* Hf2SnGeO8 (Immm): PBE0@PBE calculated electronic band gap 4.35 eV